Calculated properties

PBEsol with a finer k-mesh on r2SCAN+rVV10 geometries gives a short-circuited metal-insulator-metal stack (metal: Mo(110), insulator: wurtzite Al₀.₆₇Sc₀.₃₃N(0001)) (8 cation planes thick, ordered alloy with zigzag chains of the rarer cation, bcc Mo strained to fit the film, single domain, with Ga in place of all the outermost cations at its top interface, polarized toward the top interface) (remark: the same calculation in HSE06 missed its lab check) an n-type SBH (polarization away from the interface) of 0.72 eV, an electron SBH at the interface on the head side of the polarization vector of 1.70 eV, a p-type Schottky barrier with polarisation pointing away from the interface of 2.13 eV and a hole Schottky barrier height with polarization pointing toward the interface of 1.15 eV. ωB97M-V/SMD//B3LYP-D4 with no outer waters gives aqueous [Ag(C2H7NO)(OH)] (linear, singlet, ligand bound by 1 amine N, protonated at alcohol O; ligand, in any protonation state: ethanolamine) an ε_HOMO of -9.252 eV, a lowest unoccupied molecular orbital (LUMO) energy (state may be diffuse) of 0.822 eV, a continuum-model energy of solvation of -119.9 kJ mol⁻¹ and a dipole moment of 12.95 D. finite-field PBEsol gives those unreacted O-H bonds that were held in place (1 per cell) around the step O-H* + HfCl4 → O-HfCl3* + HCl on Si₀.₅Ge₀.₅(100), with OH on each dimer's Si and H on its Ge, on alternate sides of the row (cell area 1.2 nm²) (remark: not checked against measurements; one random arrangement of the alloy; the product may have lower forms; each bond is taken as a local mode) a total stretching-mode intensity IIR after the reaction step (surface-normal field) of 16 km/mol. r2SCAN-D4//ωB97X-D3(BJ) predicts that the post-reaction complex of the gas-phase protolysis Ta(N(CH₃)₂)5 + N₂H₄ → Ta(N(CH₃)₂)4(NH₂NH) + HN(CH₃)₂ (multiplicity = 1) (remark: not checked against measurements) has a relative enthalpy at 298 K (vs. separated reactants) of -57.7 kJ mol⁻¹.